Computed values

NiAs-type MgTe (P63/mmc), Ge substituting for Te, 6.25% Ge | PBEsol (remark: doubtful: the moment doesn't fit the electron count, so bands are partly filled on this k-mesh) | cell spin magnetic moment 1.88 μB | largest on-site spin moment 0.597 μB
MgY2Zn3Cd (Cm) | PET-MAD-S 1.6 (machine-learned potential) | transverse wave speed cT in a polycrystalline solid 2.260 km/s | ΘD (elastic) 272.5 K
In5AlAs6 (P3m1) | PBEsol | computed E_LUMO − E_HOMO 0.000 eV
Al3Nb2(1 0 0) slab (C2/m, monoclinic), film thickness 10.4 Å | MS1 | E_vac − EF 4.02 eV
Cu3NiSc4(1 1 0) slab (P4/mmm, tetragonal), film thickness 6.7 Å | PBEsol | density of states within about 0.2 eV of the Fermi energy 0.899 states/eV per atom
Cr (Im-3m, cubic), Mn at a substitutional site, 1 in every 32 substituted | r²SCAN+rVV10 (remark: doubtful: the cells may be in different spin or electronic states, so their differences needn't come from the stated change) | ΔE_sub -7.29 eV
KRbCd2Ir2Cl12 (C2) | r2SCAN | E_form -1.27 eV/atom
Au4Cs2AsP (Amm2, orthorhombic) | r2SCAN | enthalpy of mixing ΔH_mix from the Cmcm end members CsAu2P and CsAu2As 3.988 meV atom⁻¹
CdPd3O4 (Pm-3n), neutral Pd vacancy, 32-atom cell | r2SCAN | density of states within about 0.4 eV of the Fermi energy 0.255 states/eV per atom
NiIr3(11-20) slab (P-6m2, hexagonal), film thickness 5.4 Å | r2SCAN | avg. NN distance rNN 2.509 Å | slab thickness d between the centres of the outermost atoms 3.922 Å | minimum distance between any two atoms 2.447 Å
NiCaSi2, slab model of the (11-20) surface, slab thickness of about 8 Å, surface indexed in the ordered cell | PBEsol | E_vac − EF 4.01 eV
Ir2Zr(0 0 1) slab (I4_1/amd, tetragonal), film thickness 12.3 Å | r²SCAN+SOC (remark: doubtful: it includes the strain energy of another functional's geometry) | surface formation energy 2.54 J m⁻²
Ni4ScMg (F-43m, cubic), neutral vacant Ni site, 24 atoms per supercell, pure elements as reference | vdW-DF (remark: doubtful: it includes the strain energy of another functional's geometry) | formation energy 1.57 eV
Pd5LaCaP2 (P4/mmm, tetragonal) | PBEsol | density of states within about 0.4 eV of the Fermi energy 0.256 states/eV per atom
AgScRb2F6 (R-3, rhombohedral) | BEEF-vdW | cell volume per atom 18.7 Å3/atom
Mo3WSe2Te6 (Cm, monoclinic), neutral W-on-Mo antisite defect (site 2 of 3), 24 atoms per supercell, pure elements as reference | HSE06 (remark: doubtful: it includes the strain energy of another functional's geometry) | formation energy 0.49 eV